Formula & System & Functional & Remark & Net Si growth per cycle (300 °C) [atoms/nm²] & Net Ti growth per cycle (300 °C) [atoms/nm²] \\
\hline
thermal ALD of Ti5Si3 on Si/Ti-terminated Ti5Si3(0001) from Ti(N(CH3)2)2Cl2, then SiH2Cl2 & doses: 10 Pa for 2 s then 100 Pa for 10 s, with 5 s purges & a mean-field microkinetic model on rev-vdW-DF2 (worse than guessing on published processes) & this model missed its lab check; growth from the precursor alone may be false; the model has no sink for the precursor's carbon, so any that stays limits growth; some by-products' volatility is assumed; etching; that may be false, as this functional puts deposition too far uphill; the amount may depend on the film's assumed reach & -5.6 & -9.4 \\